Simulation summary

- Sc2HfTiN4 in P2/m: r2SCAN meta-GGA shear modulus 188 GPa, Young's modulus 449 GPa, Poisson ratio 0.20, density 7.08 g/cm³, hydrostatic bulk modulus 246 GPa, universal anisotropy index 0.01
- Na₂CoGeO₄ in Pmn2₁: HSE06 hybrid DFT sizes of the largest moments within atomic spheres (Co) 2.51 μB [experiment: Na2CoGeO4 (phase not stated): ordered moment 3 μB (for Co, 1.2 K)]
- La₂TaNbN₅ in Cmc2₁: HSE06 hybrid DFT calculated band gap with spin-orbit coupling 0.00 eV
- RbGaAs₂O₇ in P-1: r2SCAN+SOC valence spin splitting 0.00 meV, valence spin splitting coefficient α 0.00 eV Å, conduction spin splitting 0.00 meV, conduction spin splitting coefficient α 0.00 eV Å